Relaxed structures from a DFT study of these cases:
- Al on In's site with added F near the interface of amorphous HfO2 on amorphous In2O3
- Al on In's site near the interface of amorphous HfO2 on amorphous In2O3

They can include metastable forms and reference structures, such as a clean host or a free molecule. Learned potentials proposed many of the starting structures, and made any amorphous part.

A periodic cell (AlFHf40In51O158, charge +1), relaxed in r2SCAN:
251
Lattice="11 0 0 0 11 0 0 0 26.2338" pbc="T T T"
O 10.888 9.508 0.047
O 9.528 7.161 0.238
Hf 7.715 8.216 0.198
O 5.891 9.494 0.226
Hf 5.551 5.518 0.315
O 0.027 4.595 0.404
In 9.865 0.274 0.592
O 1.088 0.818 0.596
In 1.821 5.739 0.559
O 3.899 6.52 0.595
O 7.757 0.898 0.733
O 2.737 3.698 1.014
O 2.839 9.628 1.184
In 5.76 0.343 1.387
In 0.781 2.934 1.438
In 4.439 8.33 1.547
O 3.792 1.259 1.6
O 6.524 7.271 1.744
O 8.648 9.311 1.716
O 9.925 1.996 1.897
In 10.656 8.31 1.94
In 7.935 2.818 2.035
O 5.576 4.589 2.072
O 1.413 7.195 2.135
In 2.139 0.12 2.484
O 6.112 1.981 2.691
In 4.202 3.038 2.711
O 0.978 4.687 2.946
O 8.265 4.666 2.999
O 5.578 10.018 3.117
O 0.181 10.153 3.102
O 1.368 1.907 3.304
In 7.414 8.975 3.339
In 6.521 5.827 3.451
O 4.22 7.391 3.47
In 10.124 5.286 3.675
In 2.325 6.354 3.797
O 9.898 7.409 3.783
In 10.301 1.357 3.896
O 8.252 1.86 4.122
O 3.494 4.41 4.212
O 2.636 10.45 4.501
In 6.316 0.82 4.595
O 4.323 1.857 4.648
O 7.045 7.432 4.639
In 1.564 3.527 4.687
O 10.406 3.353 4.823
In 4.157 8.902 4.914
O 7.794 10.246 4.96
In 0.758 9.51 5.063
O 6.395 4.775 5.363
O 2.211 7.949 5.352
In 8.268 3.406 5.565
O 1.229 5.513 5.57
O 10.683 0.406 5.693
O 9.124 5.394 5.715
In 8.891 7.44 5.738
In 4.766 3.514 5.862
In 3.176 0.747 6.124
O 5.036 10.49 6.083
O 6.646 2.191 6.302
O 1.823 2.46 6.453
O 10.291 8.831 6.487
In 8.95 10.55 6.626
O 4.612 7.745 6.804
In 10.717 4.804 6.983
In 6.034 6.143 6.959
In 2.587 6.575 7.027
O 4.168 5.039 7.242
O 7.44 7.756 7.315
O 9.584 2.987 7.443
In 0.306 1.489 7.537
O 4.159 2.148 7.518
O 1.847 10.765 7.54
In 5.764 9.272 7.752
In 5.953 1.28 8.107
O 1.512 4.881 8.129
O 7.407 10.707 8.076
O 10.104 6.426 8.199
O 10.108 10.983 8.376
In 2.893 3.447 8.563
O 1.702 7.573 8.612
In 0.293 9.089 8.561
O 7.11 5.263 8.666
O 4.723 10.733 9.019
In 8.344 6.987 9.124
O 1.402 2.055 9.372
In 8.624 3.326 9.359
In 2.558 0.171 9.52
O 6.742 2.468 9.54
In 0.648 5.969 9.698
O 6.338 8.307 9.679
O 9.482 8.707 9.724
O 10.27 4.33 9.963
In 8.72 10.705 9.98
In 5.936 4.351 10.222
O 3.959 3.88 10.251
O 1.088 9.959 10.367
O 6.871 9.447 10.488
F 3.647 8.868 10.645
O 9.239 1.666 10.716
In 0.268 2.944 11.125
O 5.283 6.098 11.226
In 5.03 10.409 11.203
O 3.483 0.757 11.291
O 1.574 4.739 11.33
O 0.351 7.195 11.332
Al 6.264 7.502 11.337
O 7.651 4.014 11.43
O 7.944 6.911 11.351
In 9.613 8.222 11.875
In 1.852 8.713 11.868
In 3.531 5.232 11.967
O 8.794 10.156 12.139
In 7.756 2.07 12.278
O 6.392 0.492 12.36
O 5.623 8.611 12.548
O 1.062 1.881 12.754
In 3.207 2.066 12.826
O 2.654 6.982 12.842
O 10.243 4.084 12.933
O 4.503 3.626 12.996
In 8.395 5.221 13.007
In 0.586 5.798 13.011
O 0.167 9.097 13.303
O 3.188 9.495 13.378
O 9.667 6.878 13.522
In 7.044 9.888 13.609
In 10.178 10.874 13.636
O 9.269 1.704 13.868
O 7.106 3.149 14.017
O 1.646 4.196 14.18
Hf 4.229 7.92 14.201
O 4.293 5.866 14.265
Hf 0.177 2.852 14.492
O 7.012 5.672 14.486
O 3.783 1.144 14.6
Hf 5.436 4.213 14.767
O 8.814 9.424 14.775
In 2.288 10.642 14.818
O 6.069 8.293 15.002
O 0.519 0.727 15.107
O 0.745 6.442 15.108
O 6.969 0.362 15.214
Hf 10.501 8.014 15.246
Hf 2.55 5.534 15.537
Hf 8.017 2.277 15.625
O 9.632 3.737 15.591
O 1.187 9.076 15.709
O 3.628 3.817 15.916
O 3.321 7.416 15.998
O 9.1 6.632 16.231
Hf 7.037 6.924 16.187
Hf 4.963 0.733 16.268
O 5.989 2.7 16.289
O 3.81 10.006 16.267
O 0.955 2.676 16.534
O 9.28 0.928 16.578
O 5.698 5.442 16.627
Hf 8.19 10.198 16.646
O 9.948 9.136 17.018
Hf 9.376 4.884 17.256
Hf 2.406 8.73 17.279
Hf 0.198 1.012 17.396
O 2.014 5.214 17.437
O 7.209 8.565 17.39
O 8.088 3.338 17.488
O 6.369 0.051 17.592
O 3.676 1.306 17.686
Hf 2.648 3.221 17.669
Hf 6.29 4.127 17.99
O 1.41 10.485 17.979
O 0.865 7.572 18.107
O 7.637 5.752 18.215
O 4.454 3.6 18.562
O 10.692 4.611 18.697
O 8.562 10.284 18.832
O 1.51 1.81 18.929
O 10.091 1.67 19.019
Hf 10.281 8.72 18.994
Hf 6.556 9.772 19.109
O 3.22 9.118 19.167
Hf 1.325 5.938 19.338
Hf 2.943 0.244 19.397
O 5.862 7.951 19.471
O 2.164 3.987 19.663
O 3.258 6.316 19.693
O 9.065 7.397 19.81
O 4.96 10.786 19.942
Hf 0.245 3.076 20.115
O 6.193 4.571 20.092
Hf 7.18 6.509 20.195
Hf 8.966 0.664 20.414
O 10.586 10.115 20.393
Hf 4.125 3.799 20.529
O 7.228 1.879 20.585
O 0.507 7.632 20.596
Hf 4.077 7.79 20.566
O 3.703 1.813 20.762
O 7.213 10.324 21.036
O 0.315 5.061 21.15
O 2.018 10.831 21.22
O 9.598 2.594 21.314
O 8.486 5.247 21.26
Hf 5.647 0.874 21.535
O 5.516 6.718 21.556
Hf 7.49 3.584 21.798
Hf 9.919 6.658 21.835
Hf 0.912 9.239 21.835
O 1.113 2.598 21.968
O 3.215 4.795 22.023
O 7.852 7.674 21.982
O 5.401 2.95 22.141
O 2.806 8.155 22.089
O 9.275 0.249 22.376
O 4.282 0.034 22.747
O 10.042 8.639 22.672
Hf 2.489 1.163 22.827
Hf 8.056 9.647 22.88
Hf 1.322 4.547 23.009
O 6.515 4.841 23.213
O 0.658 6.565 23.199
Hf 10.237 1.889 23.258
Hf 6.553 6.851 23.388
O 6.796 0.375 23.519
O 8.203 2.815 23.481
Hf 4.481 4.447 23.618
O 6.186 8.884 23.624
O 0.793 0.653 23.696
O 3.034 2.874 23.844
O 9.204 6.365 23.877
O 1.198 9.105 23.885
O 10.744 3.764 23.98
O 4.619 6.468 24.035
Hf 2.675 7.364 24.038
O 2.499 5.293 24.524
Hf 5.05 10.355 24.527
Hf 10.494 7.942 24.701
O 8.602 9.091 24.815
O 3.113 0.448 24.888
O 3.582 8.948 24.933
O 9.397 1.208 25.014
Hf 7.461 1.828 25.088
In 9.413 4.85 25.365
O 4.993 3.917 25.514
O 6.903 6.603 25.469
O 5.504 1.166 25.595
O 1.322 7.442 25.629
Hf 1.848 10.059 25.66
In 3.562 2.26 25.89
O 7.869 3.628 26.181

A periodic cell (AlFHf40In51O158, charge -1), relaxed in r2SCAN:
251
Lattice="11 0 0 0 11 0 0 0 26.2338" pbc="T T T"
O 10.938 9.547 0.054
Hf 5.371 5.631 0.204
Hf 7.749 8.265 0.245
O 5.892 9.577 0.206
O 9.532 7.24 0.291
O 10.988 4.645 0.402
In 9.851 0.296 0.602
O 1.123 0.908 0.552
O 7.756 0.945 0.711
O 3.793 6.694 0.661
In 1.72 5.848 0.859
O 2.733 3.811 0.995
O 2.859 9.766 1.148
In 5.759 0.48 1.341
In 0.788 2.976 1.38
O 3.805 1.397 1.574
In 4.453 8.489 1.623
O 8.725 9.492 1.67
O 9.94 2.052 1.832
O 6.555 7.554 1.843
In 7.983 2.985 1.992
O 5.555 4.849 2.023
In 10.7 8.522 2.025
O 1.46 7.455 2.291
In 2.181 0.251 2.476
O 6.119 2.202 2.553
In 4.207 3.261 2.638
O 1.015 4.909 2.853
O 8.245 4.835 3.032
O 5.657 10.253 3.09
O 0.252 10.329 3.181
O 1.397 2.07 3.272
In 7.483 9.185 3.323
In 6.513 6.077 3.457
In 10.151 5.465 3.612
O 4.289 7.674 3.587
O 9.804 7.552 3.708
In 10.309 1.477 3.863
O 8.286 2.091 4.001
In 2.408 6.646 3.955
O 3.493 4.716 4.161
In 6.367 1.073 4.442
O 4.321 2.229 4.533
O 2.764 10.642 4.476
In 1.585 3.745 4.631
O 10.442 3.521 4.664
O 7.062 7.703 4.675
O 7.964 10.537 4.822
In 4.353 9.176 5.099
In 0.932 9.805 5.225
O 6.444 5.147 5.394
In 8.35 3.672 5.455
O 2.333 8.188 5.512
O 1.27 5.705 5.6
O 10.692 0.589 5.69
O 9.277 5.58 5.71
In 8.919 7.599 5.714
In 4.821 3.882 5.774
In 3.247 1.058 6.024
O 5.164 10.991 5.954
O 6.713 2.526 6.085
O 1.818 2.678 6.419
O 10.384 8.951 6.463
In 8.985 10.619 6.602
O 4.738 8.185 6.966
In 10.8 5.01 7.07
In 6.077 6.491 7.118
O 4.26 5.365 7.244
In 2.696 6.831 7.16
O 4.266 2.493 7.354
O 9.665 3.153 7.372
O 7.641 7.917 7.386
O 1.912 10.931 7.392
In 0.338 1.625 7.504
In 6.034 1.357 7.634
O 7.437 10.809 7.974
O 1.65 5.07 8.171
O 10.167 0.096 8.359
O 10.223 6.562 8.366
In 2.951 3.555 8.537
O 7.359 5.178 8.532
In 5.856 9.336 8.538
In 0.281 9.159 8.563
O 4.697 0.127 8.799
O 1.77 7.738 8.762
In 8.353 7.09 9.195
O 1.508 2.107 9.315
In 8.676 3.449 9.301
O 6.661 2.449 9.385
In 2.669 0.251 9.459
O 5.939 7.484 9.481
In 0.764 5.984 9.824
O 9.583 8.873 9.762
O 10.457 4.287 9.902
In 6.035 4.574 10.04
In 8.735 10.832 9.973
O 4.103 3.97 10.187
O 1.304 9.992 10.348
O 6.754 10.202 10.462
In 5.589 1.012 10.632
O 9.314 1.791 10.639
F 4.256 9.207 10.627
In 0.324 2.804 11.098
Al 5.146 7.59 11.118
O 3.614 1.055 11.18
O 3.443 6.972 11.192
O 8.16 7.177 11.223
O 7.743 4.189 11.286
O 1.597 4.613 11.512
O 0.547 7.135 11.532
In 2.189 8.55 11.522
O 5.677 5.888 11.661
In 9.798 8.254 11.892
In 3.617 5.089 12.001
O 8.893 10.193 12.122
O 6.605 1.111 12.421
In 8.215 2.522 12.429
In 7.631 5.859 12.693
In 6.87 10.045 12.708
O 1.039 1.642 12.768
O 5.674 8.354 12.757
In 3.094 1.982 12.932
O 10.175 3.631 12.861
In 0.218 5.455 13.016
O 4.447 3.494 13.135
O 3.064 8.91 13.404
O 0.155 9.049 13.444
O 9.522 6.719 13.489
In 9.963 10.685 13.849
O 9.218 1.564 14.027
O 3.95 5.925 14.127
O 7.156 3.309 14.193
O 1.496 4.002 14.262
O 3.594 0.796 14.53
Hf 0.129 2.583 14.535
O 6.67 5.847 14.519
Hf 4.451 7.941 14.568
In 2.079 10.261 14.6
O 8.722 9.162 14.731
Hf 5.386 4.166 14.816
O 0.78 6.394 14.854
O 6.854 0.272 15.147
O 0.457 0.489 15.166
Hf 10.417 7.876 15.223
Hf 2.425 5.416 15.54
O 6.153 8.327 15.502
Hf 7.894 2.079 15.649
O 9.672 3.514 15.694
O 1.145 8.827 15.8
O 3.562 3.727 15.916
O 3.78 9.655 16.008
Hf 4.878 0.498 16.132
O 5.856 2.517 16.274
O 9.12 6.395 16.255
O 3.365 7.128 16.258
Hf 7.074 6.755 16.374
Hf 7.978 9.929 16.484
O 9.146 0.646 16.565
O 0.932 2.409 16.577
O 5.667 5.266 16.692
O 9.888 9.024 16.986
Hf 9.349 4.644 17.291
Hf 2.384 8.544 17.321
Hf 0.11 0.759 17.387
O 1.827 5 17.419
O 8.002 3.126 17.512
O 6.178 10.654 17.476
O 3.602 1.046 17.594
Hf 2.591 3.038 17.643
O 7.418 8.298 17.665
Hf 6.231 3.925 18.022
O 1.358 10.294 18.036
O 0.807 7.419 18.13
O 7.61 5.555 18.258
O 4.414 3.325 18.572
O 10.629 4.436 18.765
O 8.498 10.223 18.834
Hf 10.197 8.596 18.95
O 10.059 1.544 18.993
O 1.492 1.629 18.959
Hf 6.553 9.626 19.128
O 3.219 8.987 19.213
Hf 1.268 5.787 19.346
Hf 2.92 0.102 19.399
O 5.806 7.828 19.547
O 2.138 3.84 19.646
O 3.212 6.184 19.656
O 9.065 7.232 19.845
O 4.962 10.73 19.91
Hf 0.239 2.913 20.107
O 6.112 4.47 20.094
Hf 7.149 6.393 20.212
Hf 8.944 0.551 20.395
O 10.537 9.973 20.369
Hf 4.086 3.652 20.525
O 7.211 1.794 20.57
O 0.489 7.507 20.621
Hf 4.028 7.614 20.613
O 3.653 1.684 20.813
O 7.183 10.24 21.061
O 0.311 4.955 21.162
O 1.985 10.704 21.247
O 9.596 2.478 21.299
O 8.442 5.145 21.293
Hf 5.637 0.765 21.524
O 5.491 6.596 21.645
Hf 7.459 3.479 21.809
Hf 9.893 6.569 21.845
Hf 0.88 9.113 21.834
O 1.096 2.478 21.984
O 3.208 4.715 21.975
O 7.832 7.598 21.972
O 5.387 2.855 22.142
O 2.771 7.997 22.146
O 9.297 0.149 22.367
O 10.022 8.546 22.683
O 4.283 10.915 22.728
Hf 2.513 1.078 22.816
Hf 8.05 9.574 22.885
Hf 1.321 4.477 23.004
Hf 10.259 1.785 23.242
O 6.517 4.75 23.257
O 0.551 6.452 23.261
O 6.804 0.304 23.51
O 8.244 2.751 23.46
Hf 6.633 6.763 23.452
Hf 4.463 4.418 23.592
O 6.205 8.8 23.66
O 0.834 0.563 23.76
O 3.011 2.839 23.815
O 9.068 6.326 23.901
O 1.178 9.008 23.911
O 10.761 3.664 23.986
Hf 2.663 7.314 24.138
O 4.689 6.401 24.211
O 2.547 5.255 24.427
Hf 5.077 10.315 24.543
Hf 10.477 7.901 24.747
O 8.624 9.09 24.822
O 3.167 0.46 24.856
O 3.561 8.948 24.937
O 9.402 1.131 24.986
Hf 7.47 1.794 25.075
In 9.429 4.772 25.295
O 5.505 1.198 25.529
O 4.946 3.924 25.514
O 6.901 6.629 25.571
Hf 1.845 10.13 25.608
O 1.275 7.333 25.675
In 3.531 2.292 25.871
O 7.912 3.592 26.127

A periodic cell (AlFHf40In51O158, charge -1), relaxed in r2SCAN:
251
Lattice="11 0 0 0 11 0 0 0 26.2338" pbc="T T T"
O 10.921 9.539 0.038
Hf 7.719 8.246 0.218
O 5.907 9.561 0.181
Hf 5.421 5.643 0.25
O 9.528 7.219 0.277
O 10.98 4.634 0.406
In 9.847 0.283 0.617
O 1.099 0.89 0.557
O 3.803 6.666 0.64
O 7.753 0.927 0.718
In 1.738 5.812 0.801
O 2.717 3.777 0.991
O 2.851 9.744 1.147
In 5.751 0.445 1.336
In 0.769 2.96 1.382
O 3.794 1.367 1.567
In 4.441 8.464 1.627
O 6.483 7.423 1.741
O 8.696 9.43 1.656
O 9.919 2.042 1.857
In 7.955 2.969 2.006
O 5.551 4.774 2.038
In 10.689 8.446 1.974
O 1.474 7.407 2.243
In 2.161 0.224 2.472
O 6.111 2.132 2.585
In 4.196 3.207 2.642
O 1.008 4.863 2.859
O 8.226 4.827 3.018
O 5.597 10.146 3.033
O 0.219 10.279 3.113
O 1.372 2.031 3.27
In 7.469 9.186 3.302
In 6.461 6.047 3.465
In 10.138 5.418 3.609
O 4.291 7.583 3.576
O 9.893 7.518 3.735
In 10.285 1.481 3.887
In 2.386 6.571 3.909
O 8.267 2.107 4.035
O 3.487 4.655 4.148
In 6.339 1.043 4.476
O 4.281 2.164 4.542
O 2.707 10.588 4.477
In 1.594 3.683 4.63
O 7.099 7.678 4.604
O 10.451 3.501 4.726
O 7.958 10.551 4.767
In 4.306 9.108 5.068
In 0.855 9.691 5.11
O 6.4 5.123 5.407
In 8.287 3.659 5.481
O 2.287 8.126 5.456
O 1.277 5.645 5.588
O 10.716 0.53 5.67
O 9.237 5.534 5.688
In 8.906 7.551 5.708
In 4.794 3.82 5.773
O 5.13 10.91 5.932
In 3.222 0.967 6.047
O 6.661 2.496 6.109
O 1.803 2.606 6.426
O 10.358 8.915 6.444
In 8.994 10.6 6.56
O 4.697 8.109 6.913
In 10.778 4.897 7
In 2.626 6.756 7.107
O 4.181 5.282 7.228
In 5.997 6.407 7.195
O 4.236 2.423 7.361
O 9.636 3.067 7.385
O 7.584 7.858 7.352
In 0.338 1.558 7.526
O 1.892 10.862 7.479
In 6.013 1.339 7.695
O 7.428 10.801 7.856
O 1.579 4.992 8.155
O 10.185 6.461 8.267
O 10.155 0.047 8.359
In 5.891 9.277 8.421
In 2.91 3.506 8.505
O 7.323 5.075 8.518
In 0.349 9.177 8.555
O 1.75 7.659 8.74
O 4.696 0.05 8.795
In 8.358 7.014 9.115
In 8.66 3.362 9.312
O 1.506 2.053 9.351
O 5.857 7.398 9.392
In 2.692 0.186 9.505
O 6.648 2.336 9.473
O 9.624 8.789 9.708
In 0.673 5.957 9.767
O 10.403 4.256 9.939
In 8.739 10.75 9.967
O 4.046 4.041 10.123
In 6.027 4.451 10.053
O 6.817 10.021 10.292
O 1.318 9.935 10.414
F 4.222 9.121 10.565
In 5.641 0.698 10.704
O 9.34 1.722 10.658
In 0.319 2.781 11.1
O 8.234 6.993 11.125
Al 5.21 7.63 11.075
O 3.661 0.963 11.215
O 7.719 4.095 11.309
O 1.59 4.586 11.493
O 0.554 7.074 11.512
O 5.672 5.867 11.589
O 3.575 7.125 11.826
In 9.766 8.193 11.82
In 2.094 8.585 11.774
In 3.603 5.029 11.958
O 8.95 10.149 12.098
O 6.699 0.943 12.444
In 8.213 2.44 12.437
O 5.888 8.402 12.628
In 7.621 5.787 12.652
O 0.999 1.557 12.791
In 3.099 1.892 12.941
O 10.179 3.605 12.87
In 0.197 5.441 13
O 4.47 3.398 13.072
O 0.237 8.981 13.342
In 7.099 10.034 13.259
O 9.481 6.742 13.464
O 3.19 9.042 13.552
In 10.284 10.79 13.581
O 9.249 1.518 14.054
O 3.898 5.694 14.097
Hf 4.574 7.657 14.106
O 7.177 3.36 14.192
O 1.485 4.005 14.253
O 6.474 5.95 14.379
O 3.706 0.853 14.61
Hf 0.128 2.609 14.579
O 8.76 9.326 14.685
Hf 5.322 4.13 14.788
O 0.717 6.382 14.863
In 2.254 10.313 14.854
O 6.9 0.28 15.165
O 0.528 0.502 15.197
Hf 10.405 7.921 15.174
O 5.987 8.352 15.306
Hf 2.4 5.444 15.547
Hf 7.931 2.152 15.659
O 9.664 3.577 15.684
O 1.134 8.834 15.806
O 3.544 3.731 15.926
O 3.354 7.214 16.059
O 9.012 6.461 16.16
Hf 4.902 0.575 16.278
O 5.885 2.561 16.294
Hf 6.979 6.859 16.274
O 3.675 9.918 16.476
Hf 8.099 10.049 16.541
O 9.197 0.764 16.632
O 0.927 2.472 16.598
O 5.676 5.306 16.623
O 9.863 8.981 16.971
Hf 9.327 4.753 17.271
Hf 2.417 8.51 17.316
Hf 0.136 0.818 17.436
O 1.861 5.071 17.442
O 8.021 3.216 17.508
O 7.274 8.412 17.527
O 6.328 10.867 17.547
O 3.643 1.222 17.713
Hf 2.59 3.09 17.682
Hf 6.239 4.014 18.008
O 0.789 7.417 18.136
O 1.28 10.275 18.095
O 7.584 5.65 18.229
O 4.402 3.522 18.567
O 10.615 4.489 18.742
O 8.555 10.199 18.832
O 10.05 1.58 19.028
O 1.473 1.655 18.971
Hf 10.263 8.647 18.965
Hf 6.564 9.664 19.118
O 3.171 8.977 19.248
Hf 2.903 0.103 19.389
Hf 1.265 5.821 19.362
O 5.819 7.864 19.529
O 2.123 3.865 19.669
O 3.215 6.208 19.669
O 9.067 7.299 19.81
O 4.95 10.714 19.905
Hf 0.218 2.96 20.119
O 6.159 4.489 20.098
Hf 7.163 6.429 20.206
Hf 8.95 0.566 20.415
O 10.545 10.016 20.42
Hf 4.097 3.698 20.535
O 7.215 1.809 20.576
O 0.495 7.546 20.628
Hf 4.036 7.646 20.612
O 3.676 1.715 20.778
O 7.196 10.26 21.041
O 0.298 4.983 21.165
O 2.003 10.739 21.246
O 9.585 2.512 21.32
O 8.458 5.177 21.282
Hf 5.626 0.794 21.505
O 5.509 6.613 21.617
Hf 7.472 3.504 21.803
Hf 9.899 6.602 21.844
Hf 0.897 9.147 21.849
O 1.094 2.51 21.985
O 3.213 4.744 21.992
O 7.846 7.624 21.965
O 5.391 2.877 22.136
O 2.786 8.026 22.149
O 9.28 0.183 22.387
O 10.032 8.574 22.69
O 4.284 10.953 22.727
Hf 2.508 1.106 22.817
Hf 8.048 9.594 22.886
Hf 1.322 4.5 23.013
O 6.518 4.768 23.243
O 0.577 6.48 23.247
Hf 10.254 1.814 23.258
Hf 6.623 6.779 23.425
O 6.803 0.316 23.512
O 8.234 2.772 23.475
Hf 4.471 4.433 23.612
O 6.193 8.817 23.631
O 0.827 0.578 23.742
O 3.02 2.853 23.818
O 9.101 6.335 23.885
O 1.187 9.027 23.914
O 10.76 3.691 23.993
Hf 2.672 7.324 24.132
O 4.681 6.424 24.173
O 2.538 5.263 24.455
Hf 5.073 10.325 24.533
Hf 10.48 7.909 24.738
O 8.608 9.081 24.813
O 3.155 0.468 24.858
O 3.564 8.958 24.937
O 9.408 1.15 25.004
Hf 7.473 1.797 25.08
In 9.411 4.795 25.31
O 5.503 1.202 25.536
O 4.956 3.949 25.532
O 6.925 6.604 25.514
Hf 1.843 10.13 25.614
O 1.275 7.343 25.668
In 3.546 2.298 25.868
O 7.902 3.593 26.143

A periodic cell (AlFHf40In51O158, charge -1), relaxed in r2SCAN:
251
Lattice="11 0 0 0 11 0 0 0 26.2338" pbc="T T T"
O 10.894 9.506 0.041
O 9.533 7.148 0.233
Hf 7.705 8.202 0.201
O 5.924 9.504 0.176
O 0.039 4.591 0.401
Hf 5.555 5.554 0.352
In 9.864 0.271 0.627
O 1.077 0.826 0.6
In 1.831 5.743 0.608
O 3.902 6.553 0.615
O 7.76 0.9 0.742
O 2.737 3.705 1.018
O 2.855 9.647 1.173
In 5.758 0.349 1.378
In 0.777 2.937 1.457
O 3.791 1.277 1.602
In 4.453 8.357 1.629
O 6.496 7.242 1.691
O 8.669 9.316 1.686
O 9.905 2.008 1.926
In 10.691 8.313 1.952
In 7.917 2.876 2.071
O 5.587 4.598 2.101
O 1.475 7.229 2.147
In 2.137 0.127 2.497
O 6.114 1.963 2.695
In 4.204 3.059 2.721
O 0.989 4.711 2.93
O 8.244 4.768 2.946
O 5.537 9.941 3.001
O 0.206 10.142 3.088
O 1.359 1.922 3.308
In 7.443 9.085 3.325
In 6.466 5.895 3.507
O 4.274 7.39 3.545
In 10.12 5.282 3.657
In 2.343 6.398 3.843
O 9.977 7.406 3.779
In 10.264 1.436 3.947
O 8.227 2.033 4.159
O 3.501 4.472 4.201
O 2.659 10.476 4.498
O 4.312 1.967 4.647
O 7.122 7.531 4.572
In 6.306 0.92 4.656
In 1.595 3.552 4.689
O 10.447 3.402 4.833
O 7.861 10.417 4.854
In 4.225 8.938 5.011
In 0.786 9.552 5.079
O 6.39 4.912 5.448
O 2.232 7.991 5.375
O 1.275 5.534 5.589
O 10.653 0.408 5.683
In 8.233 3.5 5.663
O 9.171 5.408 5.701
In 8.917 7.439 5.71
In 4.775 3.61 5.884
O 5.076 10.621 6.031
In 3.203 0.776 6.125
O 6.622 2.285 6.346
O 1.801 2.45 6.445
O 10.31 8.839 6.467
In 8.922 10.512 6.627
O 4.625 7.845 6.83
In 10.751 4.786 6.977
In 2.607 6.632 7.061
In 5.99 6.202 7.221
O 4.142 5.083 7.273
O 7.552 7.779 7.285
O 9.608 2.96 7.417
In 0.297 1.451 7.542
O 4.154 2.197 7.508
O 1.826 10.761 7.514
O 7.369 10.716 8.024
In 5.917 1.265 8.098
O 1.524 4.877 8.136
O 10.137 6.4 8.201
In 5.836 9.097 8.182
O 10.062 10.963 8.387
In 2.892 3.447 8.584
O 7.34 4.974 8.571
O 1.686 7.577 8.648
In 0.25 9.075 8.567
O 4.647 10.745 8.977
In 8.334 6.903 9.09
O 5.942 7.176 9.241
In 8.598 3.249 9.319
O 1.421 2.026 9.378
In 2.549 0.132 9.513
O 6.693 2.386 9.624
In 0.635 5.925 9.705
O 9.466 8.675 9.703
O 10.27 4.258 9.935
In 8.551 10.613 9.972
O 4.036 3.984 10.186
In 6.015 4.47 10.203
O 6.72 9.35 10.252
O 1.086 9.931 10.373
F 3.674 8.833 10.629
O 9.21 1.592 10.71
Al 6.213 7.57 11.016
In 0.233 2.891 11.12
In 5.109 10.414 11.147
O 3.481 0.683 11.305
O 1.58 4.67 11.331
O 7.934 6.922 11.258
O 0.346 7.152 11.341
O 7.681 3.996 11.424
O 5.427 6.03 11.559
In 9.595 8.192 11.831
In 1.861 8.676 11.844
In 3.564 5.17 11.931
O 8.759 10.105 12.143
In 7.723 2.052 12.237
O 6.36 0.496 12.418
O 5.645 8.592 12.458
O 1.03 1.832 12.755
In 3.186 1.979 12.835
O 2.675 6.928 12.773
O 10.217 4.068 12.939
In 8.335 5.273 12.935
O 4.455 3.544 13.014
In 0.575 5.747 12.994
O 0.169 9.077 13.294
O 3.18 9.415 13.403
O 9.632 6.873 13.503
In 7.035 9.839 13.574
In 10.174 10.857 13.593
O 9.255 1.676 13.866
O 7.059 3.072 14.011
Hf 4.292 7.811 14.017
O 1.619 4.17 14.204
O 4.261 5.782 14.271
Hf 0.154 2.826 14.484
O 7.018 5.591 14.518
O 3.756 1.087 14.626
Hf 5.414 4.152 14.754
O 8.81 9.409 14.774
In 2.279 10.572 14.824
O 6.078 8.236 14.947
O 0.515 0.69 15.111
O 0.745 6.438 15.069
O 6.951 0.319 15.229
Hf 10.478 7.995 15.222
Hf 2.546 5.528 15.525
Hf 8.001 2.243 15.606
O 9.623 3.699 15.6
O 1.156 9.048 15.732
O 3.608 3.786 15.925
O 3.327 7.434 15.904
O 9.09 6.604 16.222
Hf 7.018 6.893 16.165
Hf 4.955 0.71 16.282
O 5.97 2.674 16.3
O 3.775 10.027 16.364
O 0.944 2.65 16.541
O 9.27 0.901 16.584
O 5.673 5.428 16.634
Hf 8.181 10.172 16.636
O 9.927 9.093 17.019
Hf 9.363 4.856 17.246
Hf 2.421 8.685 17.251
Hf 0.19 0.98 17.386
O 2.021 5.214 17.437
O 7.176 8.549 17.37
O 8.07 3.317 17.48
O 6.366 0.045 17.614
O 3.682 1.313 17.715
Hf 2.639 3.203 17.663
Hf 6.276 4.112 17.982
O 1.386 10.446 17.996
O 0.86 7.544 18.111
O 7.631 5.729 18.217
O 4.439 3.608 18.568
O 10.685 4.587 18.692
O 8.56 10.254 18.834
O 1.5 1.781 18.933
O 10.082 1.649 19.017
Hf 10.292 8.702 18.987
Hf 6.554 9.749 19.105
O 3.206 9.08 19.167
Hf 1.319 5.919 19.336
Hf 2.932 0.211 19.381
O 5.861 7.926 19.469
O 2.155 3.966 19.664
O 3.253 6.293 19.704
O 9.071 7.377 19.806
O 4.949 10.745 19.953
Hf 0.241 3.054 20.11
O 6.195 4.546 20.096
Hf 7.183 6.486 20.189
Hf 8.967 0.64 20.413
O 10.583 10.098 20.398
Hf 4.123 3.778 20.534
O 7.228 1.86 20.591
O 0.51 7.616 20.6
Hf 4.073 7.774 20.564
O 3.706 1.792 20.758
O 7.213 10.309 21.034
O 0.31 5.045 21.15
O 2.02 10.816 21.222
O 9.601 2.573 21.316
O 8.486 5.229 21.262
Hf 5.643 0.852 21.532
O 5.517 6.697 21.548
Hf 7.485 3.566 21.801
Hf 9.921 6.644 21.836
Hf 0.915 9.223 21.838
O 1.116 2.585 21.969
O 3.216 4.777 22.025
O 7.856 7.658 21.978
O 5.401 2.929 22.145
O 2.808 8.143 22.093
O 9.277 0.234 22.379
O 10.045 8.625 22.671
O 4.283 0.031 22.753
Hf 2.494 1.155 22.828
Hf 8.055 9.634 22.88
Hf 1.325 4.537 23.011
O 6.51 4.83 23.208
O 0.668 6.555 23.193
Hf 10.238 1.876 23.264
Hf 6.548 6.843 23.381
O 6.803 0.357 23.526
O 8.206 2.799 23.483
Hf 4.48 4.445 23.633
O 6.173 8.876 23.593
O 0.799 0.641 23.698
O 3.036 2.868 23.847
O 9.22 6.349 23.872
O 1.196 9.093 23.89
O 10.748 3.752 23.982
O 4.614 6.472 24.023
Hf 2.67 7.355 24.047
O 2.507 5.283 24.521
Hf 5.059 10.343 24.538
Hf 10.494 7.935 24.707
O 8.596 9.065 24.805
O 3.118 0.454 24.895
O 3.575 8.952 24.92
O 9.408 1.191 25.024
Hf 7.473 1.821 25.105
In 9.419 4.856 25.38
O 6.912 6.587 25.445
O 4.993 3.944 25.533
O 5.507 1.179 25.59
O 1.316 7.417 25.635
Hf 1.852 10.066 25.663
In 3.569 2.271 25.897
O 7.886 3.618 26.184
